Computed values

Q: What does r2SCAN give for bulk ZnSe (F-43m) in which 3.12% of the zinc sites are occupied by copper (impurity density 6.9×10²⁰ cm⁻³) (periodic array of neutral dopants, at the undoped r2SCAN lattice, no spin-orbit coupling) (remark: not checked against measurements; its carriers are neither clearly free nor bound)?
A: The magnetic moment per dopant atom is 0.88 μ_B, the Cu magnetic moment is 0.25 μ_B and the magnetic moment on the nearest neighbors of Cu is 0.20 μ_B.

Q: What does TASK on r2SCAN+rVV10 geometries give for 2H-phase MoS2 (P63/mmc) with 2% Re-for-Mo substitution (dopant concentration 3.7×10²⁰ cm⁻³) (bulk layered crystal, periodic array of neutral dopants, at the undoped r2SCAN+rVV10 lattice, no spin-orbit coupling) (remark: not checked against measurements; its carriers are neither clearly free nor bound)?
A: The magnetic moment per dopant atom is 0.33 μ_B, the Re magnetic moment is 0.12 μ_B and the magnetic moment on the nearest neighbors of Re is 0.01 μ_B.